## Al2Cu (I4/mcm), iron replacing aluminum (Fe_Al)
DFT (r2SCAN) results
remark: not checked against measurements
formation energy relative to the most stable Fe site in the extreme Cu-rich limit, where a native defect has zero formation energy: 0.00 eV
formation energy relative to the most stable Fe site in the extreme Al-rich limit, where a native defect has zero formation energy: 1.32 eV
ΔEf relative to the most stable Fe site (midpoint chemical potentials): 0.65 eV

## TiSi2 (Fddd), Fe on Si's site, with a the shortest axis and c the longest
DFT (r2SCAN) results
remark: not checked against measurements
formation energy relative to the most stable Fe site in the extreme Ti-rich limit, where a native defect has zero formation energy: 0.00 eV
formation energy relative to the most stable Fe site in the extreme Si-rich limit, where a native defect has zero formation energy: 4.18 eV
ΔEf relative to the most stable Fe site (midpoint chemical potentials): 1.44 eV

## CoSi (P213), iron replacing silicon (Fe_Si)
DFT (PBEsol) results
remark: not checked against measurements
formation energy relative to the most stable Fe site in the extreme Co-rich limit, where a native defect has zero formation energy: 0.00 eV
formation energy relative to the most stable Fe site in the extreme Si-rich limit, where a native defect has zero formation energy: 3.49 eV
ΔEf relative to the most stable Fe site (midpoint chemical potentials): 1.45 eV

## AlNi (Pm-3m), iron replacing nickel (Fe_Ni)
DFT (r2SCAN) results
remark: not checked against measurements; it's magnetic in only some functionals
formation energy relative to the most stable Fe site in the extreme Ni-rich limit, where a native defect has zero formation energy: 0.76 eV
formation energy relative to the most stable Fe site in the extreme Al-rich limit, where a native defect has zero formation energy: 0.00 eV
ΔEf relative to the most stable Fe site (midpoint chemical potentials): 0.00 eV